Relaxed structures from a DFT study of Co(iPr-amd)2 adsorbed on Si-terminated CoSi2(111) precovered with 6.1 H per nm²

They can include metastable forms and reference structures, such as a clean host or a free molecule. Learned potentials proposed many of the starting structures, and made any amorphous part.

A slab (C16Co49H43N4Si96, net moment 1.3 μB), relaxed in rev-vdW-DF2 with the first 72 atoms held:
208
Lattice="13.1029 0 0 -6.5515 11.3475 0 0 0 30" pbc="T T F"
Si 4.368 0 6
Si 10.919 0 6
Si 1.092 1.891 6
Si 7.643 1.891 6
Si -2.184 3.783 6
Si 4.368 3.783 6
Si 1.092 5.674 6
Si 7.643 5.674 6
Si -2.184 7.565 6
Si 4.368 7.565 6
Si -5.46 9.456 6
Si 1.092 9.456 6
Co 2.184 0 6.772
Co 8.735 0 6.772
Co -1.092 1.891 6.772
Co 5.46 1.891 6.772
Co 2.184 3.783 6.772
Co 8.735 3.783 6.772
Co -1.092 5.674 6.772
Co 5.459 5.674 6.772
Co -4.368 7.565 6.772
Co 2.184 7.565 6.772
Co -1.092 9.456 6.772
Co 5.459 9.456 6.772
Si 0 0 7.544
Si 6.551 0 7.544
Si 3.276 1.891 7.544
Si 9.827 1.891 7.544
Si 0 3.783 7.544
Si 6.551 3.783 7.544
Si -3.276 5.674 7.544
Si 3.276 5.674 7.544
Si 0 7.565 7.544
Si 6.551 7.565 7.544
Si -3.276 9.456 7.544
Si 3.276 9.456 7.544
Si 2.184 0 9.088
Si 8.735 0 9.088
Si -1.092 1.891 9.088
Si 5.46 1.891 9.088
Si 2.184 3.783 9.088
Si 8.735 3.783 9.088
Si -1.092 5.674 9.088
Si 5.459 5.674 9.088
Si -4.368 7.565 9.088
Si 2.184 7.565 9.088
Si -1.092 9.456 9.088
Si 5.459 9.456 9.088
Co 0 0 9.861
Co 6.551 0 9.861
Co 3.276 1.891 9.861
Co 9.827 1.891 9.861
Co 0 3.783 9.861
Co 6.551 3.783 9.861
Co -3.276 5.674 9.861
Co 3.276 5.674 9.861
Co 0 7.565 9.861
Co 6.551 7.565 9.861
Co -3.276 9.456 9.861
Co 3.276 9.456 9.861
Si 4.368 0 10.633
Si 10.919 0 10.633
Si 1.092 1.891 10.633
Si 7.643 1.891 10.633
Si -2.184 3.783 10.633
Si 4.368 3.783 10.633
Si 1.092 5.674 10.633
Si 7.643 5.674 10.633
Si -2.184 7.565 10.633
Si 4.368 7.565 10.633
Si -5.46 9.456 10.633
Si 1.092 9.456 10.633
Si 0.004 0.009 12.17
Si 6.55 0.003 12.174
Si 3.277 1.891 12.173
Si 9.839 1.901 12.172
Si 0.021 3.789 12.161
Si 6.554 3.788 12.176
Si -3.263 5.677 12.173
Si 3.278 5.688 12.173
Si 0.005 7.572 12.171
Si 6.55 7.578 12.174
Si -3.28 9.45 12.163
Si 3.272 9.478 12.162
Co 7.653 1.89 12.941
Co -2.163 3.788 12.946
Co 4.361 3.79 12.941
Co 7.652 5.688 12.938
Co 4.365 7.586 12.944
Co -2.187 11.343 12.945
Co 10.929 0.017 12.964
Co 1.1 1.893 12.967
Co 1.102 5.689 12.965
Co -2.174 7.564 12.961
Co -5.466 9.466 12.962
Co 1.088 9.465 12.963
Si 8.74 0.01 13.721
Si -1.08 1.903 13.73
Si 5.463 1.899 13.691
Si 2.19 3.791 13.723
Si 8.741 3.79 13.69
Si -1.078 5.675 13.724
Si 5.463 5.682 13.689
Si -4.365 7.571 13.713
Si 2.189 7.583 13.725
Si -1.096 9.459 13.722
Si 5.454 9.469 13.726
Si -4.364 11.346 13.724
Si 4.378 0.019 15.211
Si 10.929 0.038 15.234
Si 1.121 1.869 15.235
Si 7.653 1.882 15.231
Si 4.353 3.786 15.232
Si 10.902 3.783 15.211
Si 1.125 5.704 15.235
Si 7.651 5.687 15.228
Si -2.171 7.532 15.227
Si 4.377 7.552 15.21
Si 1.06 9.471 15.231
Si 7.606 9.452 15.231
Co 5.462 1.895 16.021
Co 8.735 3.786 16.016
Co 5.463 5.673 16.015
Co 2.189 0.001 16.14
Co 2.162 3.788 16.119
Co -1.089 5.672 16.137
Co -4.354 7.592 16.1
Co 2.192 7.577 16.135
Co -1.094 9.461 16.138
Co 5.455 9.459 16.14
Co 2.2 11.328 16.112
Co -1.091 1.899 16.152
Si 0.002 0.006 16.618
Si 6.547 0.056 16.633
Si 3.326 1.914 16.642
Si 9.786 1.928 16.645
Si -0.002 3.785 16.606
Si 9.791 5.649 16.628
Si 6.542 7.517 16.631
Si 0.002 7.569 16.609
Si -3.271 9.461 16.601
Si 3.282 9.455 16.623
Si 6.553 3.785 16.657
Si 3.332 5.664 16.651
H 1.428 3.766 17.547
H -0.718 4.998 17.549
H -3.979 8.21 17.532
H -3.964 10.684 17.548
H 2.574 10.704 17.545
H -0.699 2.567 17.564
H 2.58 8.225 17.56
H 4.695 9.449 17.564
H -1.866 9.451 17.553
H 1.358 5.882 18.731
H 7.21 9.524 18.769
H 7.695 5.99 19.008
H 0.88 9.335 19.077
H 4.189 3.466 19.573
H 11.067 0.55 19.735
H 7.532 4.357 19.677
H 1.094 10.967 19.744
C 1.064 5.933 19.787
C 7.547 9.407 19.808
H 0.114 5.39 19.911
C 7.807 5.393 19.925
H -4.591 9.926 19.922
H 0.888 6.989 20.03
H 7.708 8.336 19.987
C 0.811 9.934 19.996
H 8.871 5.395 20.212
H -0.243 9.943 20.317
H 9.441 0.467 20.439
H 5.769 3.518 20.374
H 2.256 4.266 20.363
C 4.724 3.825 20.467
N 3.43 5.984 20.5
H 6.403 11.06 20.519
C 10.482 0.162 20.585
C 4.592 5.318 20.564
Co 4.321 7.663 20.646
N 5.218 9.347 20.622
C 4.061 10.014 20.648
C 2.143 5.323 20.672
N 5.566 6.226 20.672
N 3.075 9.104 20.674
C 6.516 9.988 20.769
C 6.953 5.976 21.056
C 1.696 9.339 21.097
H 4.286 3.324 21.345
H 7.359 6.974 21.279
H 1.302 8.334 21.31
H 10.865 0.642 21.5
H 6.771 4.124 22.234
C 1.738 5.343 22.153
C 6.981 9.892 22.229
H 0.775 4.831 22.302
H 1.872 11.176 22.301
C 7.074 5.173 22.36
C 1.596 10.119 22.416
H -5.146 10.383 22.361
H 1.639 6.381 22.506
H 7.077 8.838 22.53
H 8.119 5.178 22.705
H 2.497 4.848 22.777
H 0.561 10.086 22.791
H 6.255 10.369 22.905
H 6.449 5.621 23.146
H 2.252 9.67 23.177

A slab (C16Co49H43N4Si96, net moment 1.2 μB), relaxed in rev-vdW-DF2 with the first 72 atoms held:
208
Lattice="13.1029 0 0 -6.5515 11.3475 0 0 0 30" pbc="T T F"
Si 4.368 0 6
Si 10.919 0 6
Si 1.092 1.891 6
Si 7.643 1.891 6
Si -2.184 3.783 6
Si 4.368 3.783 6
Si 1.092 5.674 6
Si 7.643 5.674 6
Si -2.184 7.565 6
Si 4.368 7.565 6
Si -5.46 9.456 6
Si 1.092 9.456 6
Co 2.184 0 6.772
Co 8.735 0 6.772
Co -1.092 1.891 6.772
Co 5.46 1.891 6.772
Co 2.184 3.783 6.772
Co 8.735 3.783 6.772
Co -1.092 5.674 6.772
Co 5.459 5.674 6.772
Co -4.368 7.565 6.772
Co 2.184 7.565 6.772
Co -1.092 9.456 6.772
Co 5.459 9.456 6.772
Si 0 0 7.544
Si 6.551 0 7.544
Si 3.276 1.891 7.544
Si 9.827 1.891 7.544
Si 0 3.783 7.544
Si 6.551 3.783 7.544
Si -3.276 5.674 7.544
Si 3.276 5.674 7.544
Si 0 7.565 7.544
Si 6.551 7.565 7.544
Si -3.276 9.456 7.544
Si 3.276 9.456 7.544
Si 2.184 0 9.088
Si 8.735 0 9.088
Si -1.092 1.891 9.088
Si 5.46 1.891 9.088
Si 2.184 3.783 9.088
Si 8.735 3.783 9.088
Si -1.092 5.674 9.088
Si 5.459 5.674 9.088
Si -4.368 7.565 9.088
Si 2.184 7.565 9.088
Si -1.092 9.456 9.088
Si 5.459 9.456 9.088
Co 0 0 9.861
Co 6.551 0 9.861
Co 3.276 1.891 9.861
Co 9.827 1.891 9.861
Co 0 3.783 9.861
Co 6.551 3.783 9.861
Co -3.276 5.674 9.861
Co 3.276 5.674 9.861
Co 0 7.565 9.861
Co 6.551 7.565 9.861
Co -3.276 9.456 9.861
Co 3.276 9.456 9.861
Si 4.368 0 10.633
Si 10.919 0 10.633
Si 1.092 1.891 10.633
Si 7.643 1.891 10.633
Si -2.184 3.783 10.633
Si 4.368 3.783 10.633
Si 1.092 5.674 10.633
Si 7.643 5.674 10.633
Si -2.184 7.565 10.633
Si 4.368 7.565 10.633
Si -5.46 9.456 10.633
Si 1.092 9.456 10.633
Si 0.02 0.007 12.162
Si 6.556 0.008 12.175
Si 3.278 1.906 12.174
Si 9.839 1.896 12.174
Si 0.003 3.789 12.17
Si 6.55 3.793 12.174
Si 3.27 5.695 12.162
Si 9.823 5.665 12.163
Si -0.002 7.568 12.174
Si 6.555 7.571 12.17
Si -3.272 9.455 12.175
Si 3.288 9.467 12.173
Co 4.363 0.009 12.94
Co 10.94 0.009 12.947
Co 7.652 1.906 12.941
Co 4.364 3.803 12.945
Co -2.186 7.558 12.946
Co 1.102 9.457 12.94
Co 1.1 1.908 12.963
Co -2.174 3.781 12.964
Co 1.086 5.681 12.965
Co 7.637 5.68 12.962
Co 4.377 7.582 12.962
Co -5.451 9.454 12.963
Si 2.19 0.008 13.716
Si 8.742 0.008 13.693
Si -1.077 1.894 13.729
Si 5.463 1.9 13.693
Si 2.189 3.799 13.727
Si 8.739 3.786 13.717
Si -1.097 5.674 13.727
Si 5.454 5.686 13.725
Si -4.363 7.561 13.722
Si 2.186 7.575 13.717
Si -1.088 9.464 13.689
Si 5.472 9.47 13.726
Si 4.354 0.008 15.232
Si 10.906 0.004 15.214
Si 1.125 1.923 15.233
Si 7.651 1.902 15.23
Si 10.935 3.748 15.233
Si 4.376 3.765 15.213
Si 1.054 5.683 15.233
Si 7.609 5.666 15.228
Si -2.173 7.579 15.212
Si 4.377 7.607 15.229
Si -5.433 9.431 15.23
Si 1.101 9.45 15.23
Co 8.737 0.004 16.021
Co 5.459 1.892 16.022
Co -1.09 9.462 16.015
Co 2.159 0.001 16.102
Co -1.085 1.89 16.145
Co 2.194 3.79 16.139
Co 8.751 3.807 16.108
Co -1.094 5.673 16.148
Co 5.456 5.676 16.137
Co 2.196 7.548 16.104
Co -4.363 7.56 16.136
Co 5.463 9.467 16.142
Si 0.006 0.008 16.612
Si 9.793 1.866 16.634
Si 6.549 3.737 16.624
Si 0.01 3.777 16.634
Si -3.274 5.678 16.607
Si 3.279 5.679 16.6
Si -0.006 7.623 16.63
Si 6.55 7.567 16.611
Si -3.228 9.479 16.624
Si 3.238 9.49 16.64
Si 6.555 0.005 16.663
Si 3.319 1.868 16.67
H 1.449 0.015 17.544
H 9.11 4.434 17.543
H 2.556 4.471 17.549
H 2.565 6.922 17.536
H -0.668 1.246 17.561
H -1.874 5.673 17.561
H 4.684 5.699 17.551
H 9.114 6.89 17.555
H 5.85 10.138 17.552
H 7.846 9.077 18.817
H 4.279 3.668 18.884
H 0.346 5.606 18.937
H 11.073 0.069 19.11
H 5.654 1.639 19.495
H -1.901 9.65 19.534
H 5.834 4.007 19.678
C 4.834 3.569 19.827
H -1.542 4.326 19.769
H 2.506 4.622 19.823
H 1.368 6.67 19.922
C 7.482 9.104 19.854
H 6.57 9.716 19.871
H -0.806 10.99 19.901
H 10.142 1.313 19.965
C 0.734 5.77 19.953
C 10.737 0.398 20.104
H 7.213 8.077 20.147
N 3.689 1.394 20.162
C 4.967 2.109 20.228
N 1.051 3.249 20.209
C -1.712 10.474 20.238
C 3.659 0.057 20.279
Co 1.751 1.472 20.325
C 1.589 4.59 20.428
N -4.164 11.021 20.41
N -0.136 1.483 20.524
C -0.19 2.821 20.475
H 3.515 10.97 20.506
C -1.418 3.672 20.644
H 4.328 4.149 20.611
H -0.112 5.987 20.621
H -3.65 9.017 20.648
H 10.787 3.056 20.737
C -4.539 9.661 20.775
C 11.931 0.592 21.047
H 5.874 10.961 21.112
H -1.514 10.036 21.23
H -1.34 4.312 21.536
C 5.588 2.014 21.63
H 6.55 2.549 21.656
H 5.768 0.975 21.936
C 1.984 4.758 21.901
H 2.528 5.703 22.053
H 2.623 3.925 22.23
C -4.934 9.602 22.257
H 4.915 2.477 22.369
C 11.507 0.945 22.48
H 10.91 1.867 22.529
H 1.087 4.771 22.541
H 7.896 8.575 22.545
H -5.792 10.259 22.462
H 10.896 0.131 22.899
H -4.1 9.934 22.893
H 12.393 1.075 23.119

A slab (C16Co49H43N4Si96, net moment 1.2 μB), relaxed in rev-vdW-DF2 with the first 72 atoms held:
208
Lattice="13.1029 0 0 -6.5515 11.3475 0 0 0 30" pbc="T T F"
Si 4.368 0 6
Si 10.919 0 6
Si 1.092 1.891 6
Si 7.643 1.891 6
Si -2.184 3.783 6
Si 4.368 3.783 6
Si 1.092 5.674 6
Si 7.643 5.674 6
Si -2.184 7.565 6
Si 4.368 7.565 6
Si -5.46 9.456 6
Si 1.092 9.456 6
Co 2.184 0 6.772
Co 8.735 0 6.772
Co -1.092 1.891 6.772
Co 5.46 1.891 6.772
Co 2.184 3.783 6.772
Co 8.735 3.783 6.772
Co -1.092 5.674 6.772
Co 5.459 5.674 6.772
Co -4.368 7.565 6.772
Co 2.184 7.565 6.772
Co -1.092 9.456 6.772
Co 5.459 9.456 6.772
Si 0 0 7.544
Si 6.551 0 7.544
Si 3.276 1.891 7.544
Si 9.827 1.891 7.544
Si 0 3.783 7.544
Si 6.551 3.783 7.544
Si -3.276 5.674 7.544
Si 3.276 5.674 7.544
Si 0 7.565 7.544
Si 6.551 7.565 7.544
Si -3.276 9.456 7.544
Si 3.276 9.456 7.544
Si 2.184 0 9.088
Si 8.735 0 9.088
Si -1.092 1.891 9.088
Si 5.46 1.891 9.088
Si 2.184 3.783 9.088
Si 8.735 3.783 9.088
Si -1.092 5.674 9.088
Si 5.459 5.674 9.088
Si -4.368 7.565 9.088
Si 2.184 7.565 9.088
Si -1.092 9.456 9.088
Si 5.459 9.456 9.088
Co 0 0 9.861
Co 6.551 0 9.861
Co 3.276 1.891 9.861
Co 9.827 1.891 9.861
Co 0 3.783 9.861
Co 6.551 3.783 9.861
Co -3.276 5.674 9.861
Co 3.276 5.674 9.861
Co 0 7.565 9.861
Co 6.551 7.565 9.861
Co -3.276 9.456 9.861
Co 3.276 9.456 9.861
Si 4.368 0 10.633
Si 10.919 0 10.633
Si 1.092 1.891 10.633
Si 7.643 1.891 10.633
Si -2.184 3.783 10.633
Si 4.368 3.783 10.633
Si 1.092 5.674 10.633
Si 7.643 5.674 10.633
Si -2.184 7.565 10.633
Si 4.368 7.565 10.633
Si -5.46 9.456 10.633
Si 1.092 9.456 10.633
Si 0.002 0.019 12.162
Si 6.556 0.005 12.171
Si 3.271 1.905 12.173
Si 9.837 1.899 12.172
Si 0.001 3.796 12.171
Si 6.55 3.776 12.175
Si 3.273 5.692 12.162
Si 9.825 5.667 12.166
Si 0.013 7.576 12.173
Si 6.555 7.567 12.174
Si -3.277 9.455 12.175
Si 3.291 9.468 12.169
Co 4.358 0.008 12.935
Co 4.363 3.795 12.943
Co 7.637 5.666 12.95
Co -2.174 7.56 12.931
Co -5.465 9.467 12.941
Co 10.925 0.012 12.966
Co 1.093 1.911 12.964
Co 7.657 1.894 12.957
Co -2.177 3.787 12.97
Co 1.09 5.686 12.967
Co 4.377 7.58 12.963
Co 1.114 9.465 12.953
Si 2.18 0.008 13.711
Si 8.741 0.007 13.729
Si -1.084 1.903 13.735
Si 5.46 1.893 13.693
Si 2.187 3.8 13.727
Si 8.739 3.783 13.726
Si -1.093 5.681 13.729
Si 5.456 5.677 13.717
Si -4.364 7.565 13.684
Si 2.193 7.576 13.726
Si -1.086 9.464 13.683
Si 5.469 9.47 13.726
Si 10.902 0.002 15.23
Si 1.127 1.921 15.234
Si 7.646 1.891 15.241
Si -2.175 3.786 15.248
Si 4.373 3.755 15.212
Si 1.058 5.689 15.237
Si 7.608 5.663 15.223
Si -2.17 7.584 15.203
Si 4.4 7.591 15.23
Si -5.44 9.437 15.21
Si 1.103 9.455 15.236
Si -2.233 11.342 15.216
Co 5.46 1.879 16.022
Co -4.359 7.554 16.008
Co -1.079 9.474 16.004
Co 8.756 0.002 16.146
Co -1.082 1.891 16.144
Co 2.192 3.79 16.139
Co 8.748 3.786 16.13
Co 5.447 5.663 16.12
Co 2.199 7.56 16.122
Co 5.468 9.46 16.143
Co -4.395 11.342 16.104
Co -1.088 5.675 16.15
Si 0.01 0.003 16.614
Si 9.83 1.9 16.625
Si 6.546 3.738 16.618
Si 0.009 3.781 16.637
Si -3.307 5.732 16.646
Si 3.279 5.677 16.602
Si 6.599 7.546 16.62
Si -0.014 7.624 16.633
Si -3.239 9.429 16.622
Si 3.278 9.455 16.628
Si 6.495 0.003 16.663
Si 3.315 1.865 16.665
H 1.445 0.009 17.548
H 2.559 4.468 17.55
H 4.695 5.7 17.544
H 2.567 6.909 17.544
H 1.42 11.342 17.546
H -0.67 1.25 17.558
H 9.091 4.458 17.55
H -1.877 5.697 17.559
H 5.846 10.137 17.553
H 4.269 3.647 18.879
H 0.353 5.632 18.942
H 7.803 9.053 18.857
H 11.041 0.104 19.094
H 5.617 1.603 19.491
H -1.984 9.621 19.552
H 5.827 3.969 19.674
C 4.822 3.543 19.822
H -1.542 4.375 19.759
H 2.501 4.623 19.826
H 10.116 1.369 19.926
H 1.384 6.684 19.93
C 7.421 9.112 19.886
H 6.518 9.737 19.874
H -0.869 10.952 19.897
C 0.741 5.79 19.959
C 10.696 0.446 20.079
N 3.651 1.383 20.168
C 4.938 2.082 20.226
N 1.032 3.266 20.21
H 7.133 8.095 20.196
C -1.777 10.449 20.248
C 3.606 0.047 20.293
Co 1.713 1.482 20.336
C 1.584 4.601 20.431
N -4.22 11.026 20.436
N -0.174 1.512 20.525
C -0.215 2.851 20.472
H 3.458 11.03 20.48
C -1.435 3.714 20.632
H 4.321 4.129 20.605
H -0.102 6.013 20.627
H 10.762 3.109 20.712
H -3.723 9.021 20.706
C -4.609 9.673 20.814
C 11.88 0.631 21.037
H 5.813 10.996 21.108
H -1.574 10.015 21.24
H -1.359 4.35 21.527
C 5.564 1.984 21.625
H 6.533 2.507 21.645
H 5.733 0.943 21.934
C 1.981 4.762 21.904
H 2.534 5.701 22.059
H 2.611 3.922 22.232
C -5.021 9.637 22.291
H 4.901 2.456 22.366
C 11.441 0.989 22.465
H 10.85 1.915 22.505
H 1.084 4.782 22.544
H -5.877 10.301 22.479
H 7.8 8.616 22.59
H 10.82 0.18 22.878
H -4.192 9.972 22.932
H 12.32 1.115 23.114

A slab (C16Co49H43N4Si96, net moment 1.3 μB), relaxed in rev-vdW-DF2 with the first 72 atoms held:
208
Lattice="13.1029 0 0 -6.5515 11.3475 0 0 0 30" pbc="T T F"
Si 4.368 0 6
Si 10.919 0 6
Si 1.092 1.891 6
Si 7.643 1.891 6
Si -2.184 3.783 6
Si 4.368 3.783 6
Si 1.092 5.674 6
Si 7.643 5.674 6
Si -2.184 7.565 6
Si 4.368 7.565 6
Si -5.46 9.456 6
Si 1.092 9.456 6
Co 2.184 0 6.772
Co 8.735 0 6.772
Co -1.092 1.891 6.772
Co 5.46 1.891 6.772
Co 2.184 3.783 6.772
Co 8.735 3.783 6.772
Co -1.092 5.674 6.772
Co 5.459 5.674 6.772
Co -4.368 7.565 6.772
Co 2.184 7.565 6.772
Co -1.092 9.456 6.772
Co 5.459 9.456 6.772
Si 0 0 7.544
Si 6.551 0 7.544
Si 3.276 1.891 7.544
Si 9.827 1.891 7.544
Si 0 3.783 7.544
Si 6.551 3.783 7.544
Si -3.276 5.674 7.544
Si 3.276 5.674 7.544
Si 0 7.565 7.544
Si 6.551 7.565 7.544
Si -3.276 9.456 7.544
Si 3.276 9.456 7.544
Si 2.184 0 9.088
Si 8.735 0 9.088
Si -1.092 1.891 9.088
Si 5.46 1.891 9.088
Si 2.184 3.783 9.088
Si 8.735 3.783 9.088
Si -1.092 5.674 9.088
Si 5.459 5.674 9.088
Si -4.368 7.565 9.088
Si 2.184 7.565 9.088
Si -1.092 9.456 9.088
Si 5.459 9.456 9.088
Co 0 0 9.861
Co 6.551 0 9.861
Co 3.276 1.891 9.861
Co 9.827 1.891 9.861
Co 0 3.783 9.861
Co 6.551 3.783 9.861
Co -3.276 5.674 9.861
Co 3.276 5.674 9.861
Co 0 7.565 9.861
Co 6.551 7.565 9.861
Co -3.276 9.456 9.861
Co 3.276 9.456 9.861
Si 4.368 0 10.633
Si 10.919 0 10.633
Si 1.092 1.891 10.633
Si 7.643 1.891 10.633
Si -2.184 3.783 10.633
Si 4.368 3.783 10.633
Si 1.092 5.674 10.633
Si 7.643 5.674 10.633
Si -2.184 7.565 10.633
Si 4.368 7.565 10.633
Si -5.46 9.456 10.633
Si 1.092 9.456 10.633
Si 0.005 0.004 12.174
Si 6.56 0.008 12.174
Si 3.286 1.889 12.17
Si 9.84 1.899 12.172
Si 0.013 3.791 12.168
Si 6.56 3.788 12.172
Si -3.268 5.686 12.169
Si 3.274 5.687 12.174
Si 0.006 7.572 12.173
Si 6.554 7.571 12.175
Si -3.279 9.453 12.163
Si 3.268 9.464 12.16
Co 10.922 0 12.945
Co 1.109 1.892 12.948
Co -2.179 3.799 12.945
Co 4.363 3.789 12.936
Co 4.366 7.58 12.946
Co -2.177 11.344 12.943
Co 7.662 1.896 12.954
Co 1.097 5.687 12.97
Co 7.657 5.684 12.951
Co -2.174 7.568 12.963
Co 1.09 9.465 12.968
Co 7.64 9.46 12.966
Si 8.744 0.007 13.727
Si -1.081 1.898 13.689
Si 5.47 1.899 13.692
Si 2.187 3.788 13.719
Si 8.742 3.791 13.718
Si -1.081 5.677 13.727
Si 5.464 5.679 13.691
Si -4.365 7.572 13.723
Si 2.188 7.576 13.73
Si -1.091 9.463 13.723
Si 5.456 9.461 13.725
Si -4.358 11.345 13.718
Si 4.385 0.022 15.21
Si 10.938 0.013 15.214
Si 1.13 1.862 15.221
Si 7.667 1.888 15.239
Si 4.33 3.783 15.212
Si 10.898 3.783 15.213
Si 7.651 5.681 15.235
Si -2.163 7.544 15.225
Si 4.382 7.548 15.214
Si 1.068 9.475 15.237
Si 7.606 9.46 15.238
Si 1.114 5.681 15.251
Co -1.077 1.902 16.015
Co 5.472 1.903 16.02
Co 5.469 5.663 16.019
Co 2.171 3.787 16.12
Co 8.75 3.788 16.119
Co -1.085 5.68 16.141
Co -4.353 7.58 16.119
Co 2.198 7.578 16.134
Co -1.088 9.463 16.143
Co 5.459 9.455 16.147
Co -4.347 11.34 16.119
Co 2.207 11.341 16.134
Si -0.004 0.049 16.626
Si 6.551 0.055 16.631
Si 3.326 1.91 16.637
Si 9.877 1.906 16.632
Si -0.024 3.73 16.635
Si -3.274 5.675 16.618
Si 3.332 5.665 16.647
Si 6.54 7.518 16.631
Si 0.011 7.571 16.613
Si -3.268 9.462 16.603
Si 3.288 9.456 16.627
Si 6.502 3.784 16.657
H 1.426 3.742 17.544
H 7.99 3.74 17.522
H -0.731 4.978 17.545
H -3.981 8.224 17.541
H -3.973 10.69 17.54
H 2.583 8.214 17.56
H 4.699 9.442 17.57
H -1.864 9.457 17.557
H 2.574 10.689 17.557
H 1.406 5.852 18.723
H 7.213 9.528 18.756
H 7.739 5.969 19.063
H 0.883 9.312 19.076
H 4.273 3.462 19.599
H 11.05 0.554 19.719
H 1.086 10.945 19.745
H 7.61 4.358 19.801
C 1.106 5.906 19.778
C 7.551 9.423 19.796
H 0.159 5.357 19.898
H -4.589 9.947 19.903
C 7.859 5.41 20.003
H 0.922 6.962 20.015
H 7.717 8.355 19.986
C 0.812 9.91 19.998
H 8.921 5.45 20.297
H -0.242 9.91 20.321
H 9.428 0.459 20.435
H 5.83 3.532 20.444
H 2.307 4.25 20.369
C 4.78 3.832 20.506
N 3.466 5.978 20.512
H 6.397 11.078 20.483
C 10.472 0.163 20.574
C 4.633 5.324 20.588
Co 4.342 7.668 20.649
N 5.225 9.358 20.615
C 4.063 10.016 20.64
C 2.183 5.307 20.674
N 5.6 6.243 20.691
N 3.085 9.098 20.667
C 6.519 10.011 20.751
C 6.981 6.013 21.105
C 1.704 9.32 21.094
H 7.376 7.02 21.309
H 1.319 8.312 21.306
H 4.322 3.332 21.374
H 10.858 0.647 21.485
C 1.762 5.33 22.151
C 6.988 9.942 22.21
H 6.786 4.19 22.322
H 0.8 4.813 22.29
H -5.143 10.444 22.332
H 1.871 11.156 22.3
C 7.086 5.242 22.428
C 1.602 10.096 22.415
H 1.652 6.37 22.497
H 7.094 8.894 22.528
H 2.516 4.844 22.786
H 8.126 5.256 22.788
H 0.569 10.056 22.793
H 6.259 10.423 22.881
H 6.448 5.707 23.194
H 2.264 9.651 23.173
